Calculated properties

Formula, Functional, Remark, Result
melt-quenched amorphous Te0.6Se0.23Ag0.17, r2SCAN+rVV10, a learned potential made the glass, gravimetric density 6.180 g/cc; E 26.322 GPa; mean coordination number (MCN) 3.270; bond length (mean) 2.795 Å; formation energy 0.064 eV/atom
melt-quenched amorphous Ga0.39Sn0.36Zn0.25O1.55, r2SCAN+rVV10, a learned potential made the glass, gravimetric density 5.940 g/cc; E 119.063 GPa; average cation coordination 5.017; bond length (mean) 1.991 Å; formation energy -1.823 eV/atom
melt-quenched amorphous Te0.38As0.32Ge0.3, r2SCAN+rVV10, a learned potential made the glass, gravimetric density 5.271 g/cc; E 27.204 GPa; mean coordination number (MCN) 2.937; bond length (mean) 2.589 Å; formation energy 0.081 eV/atom
melt-quenched amorphous tin indium oxide (In/(Sn+In) = 0.36), r2SCAN+rVV10, a learned potential made the glass, specific mass 6.60 g/cc
melt-quenched amorphous Ge0.46Se0.38In0.16, r2SCAN+rVV10, a learned potential made the glass, specific mass 5.30 g/cc
a-Zr0.69Ti0.16Cu0.15, r²SCAN, a learned potential made the glass, gravimetric density 6.461 g/cc; mean coordination number (MCN) 12.153; bond length (mean) 3.071 Å; formation energy 0.072 eV/atom
melt-quenched amorphous silicon barium aluminum oxynitride (Si0.74Ba0.17Al0.09O0.819N0.644), r2SCAN+rVV10, a learned potential made the glass, gravimetric density 3.311 g/cc; E 101.530 GPa; average cation coordination 4.569; bond length (mean) 2.027 Å; formation energy -2.181 eV/atom
amorphous Sb12Te75Se13, r2SCAN+rVV10, a learned potential made the glass, gravimetric density 5.699 g/cc; E 19.758 GPa; mean coordination number (MCN) 2.393; bond length (mean) 2.818 Å; formation energy 0.065 eV/atom
melt-quenched amorphous Si0.5Ba0.33Ti0.17O1.67, r2SCAN+rVV10, a learned potential made the glass, gravimetric density 3.864 g/cc; E 57.171 GPa; average cation coordination 5.464; bond length (mean) 2.245 Å; formation energy -3.188 eV/atom
amorphous Ge53Zr26Ti16Pb5 oxide, r2SCAN+rVV10, a learned potential made the glass, gravimetric density 4.509 g/cc; E 73.087 GPa; average cation coordination 5.000; bond length (mean) 1.961 Å; formation energy -2.461 eV/atom
melt-quenched amorphous Nb0.58Ti0.42O2.29, r2SCAN+rVV10, a learned potential made the glass, gravimetric density 4.178 g/cc; E 80.702 GPa; average cation coordination 5.565; bond length (mean) 1.946 Å; formation energy -3.008 eV/atom
amorphous Co70Al19Hf6B5, r²SCAN, a learned potential made the glass, gravimetric density 8.129 g/cc; mean coordination number (MCN) 12.42; bond length (mean) 2.553 Å; formation energy -0.095 eV/atom
amorphous Si38Ge23Se39, r2SCAN+rVV10, a learned potential made the glass, gravimetric density 3.775 g/cc; E 42.972 GPa; mean coordination number (MCN) 3.213; bond length (mean) 2.381 Å; formation energy -0.105 eV/atom
melt-quenched amorphous Ti0.69Bi0.31O1.84, r2SCAN+rVV10, a learned potential made the glass, specific mass 5.75 g/cc
melt-quenched amorphous Hf0.54Ta0.46O2.23, r2SCAN+rVV10, a learned potential made the glass, specific mass 8.81 g/cc
"melt-quenched amorphous SiMgON (33.6 at.% Si, 2.5 at.% Mg, 52.4 at.% O and 11.5 at.% N)", a learned potential, -, specific mass 2.436 g/cc; number density 73.221 atoms/nm³; mean coordination of the cations 4.032
melt-quenched amorphous Hf0.56Al0.2Zr0.17Nb0.07O1.94, r2SCAN+rVV10, a learned potential made the glass, specific mass 7.37 g/cc
melt-quenched amorphous Al0.68Ti0.2Si0.12O1.66, r2SCAN+rVV10, a learned potential made the glass, gravimetric density 3.263 g/cc; E 139.425 GPa; average cation coordination 4.729; bond length (mean) 1.825 Å; formation energy -3.195 eV/atom
melt-quenched amorphous Te0.65Ge0.18Si0.17, a learned potential, -, specific mass 4.727 g/cc; number density 28.246 atoms/nm³; average CN 2.732
a-Fe0.82Si0.08P0.05Zr0.05, r²SCAN, a learned potential made the glass, specific mass 7.20 g/cc
melt-quenched amorphous hafnium scandium oxynitride (Hf0.91Sc0.09O1.757N0.132), r2SCAN+rVV10, a learned potential made the glass, gravimetric density 9.173 g/cc; E 155.170 GPa; average cation coordination 6.330; bond length (mean) 2.112 Å; formation energy -3.574 eV/atom
melt-quenched amorphous Y0.55Hf0.2Zr0.2Si0.05O1.72, r2SCAN+rVV10, a learned potential made the glass, specific mass 5.97 g/cc
amorphous Si88Al12 oxynitride with 37% N, r2SCAN+rVV10, a learned potential made the glass, specific mass 2.71 g/cc
melt-quenched amorphous Si0.68P0.17Al0.15O2.01, r2SCAN+rVV10, a learned potential made the glass; the cells have voids, specific mass 2.30 g/cc